Crystal	Space group	Case	Theory	Remark	Result
CdGa4Bi4Te	R3m	-1.5% biaxial strain in the (11-20) plane	r2SCAN	-	strain energy 3.810 meV per atom; average in-plane normal stress (+ tensile, − compressive) -1.270 GPa
trigonal MoHf2SiC4	P3m1, #156	uniaxially strained by +2.25% along [1-100]	AM05	doubtful: the cells may differ in a second way, such as a distortion that only some of them made, so their differences needn't come from the stated change	strain energy 3.714 meV per atom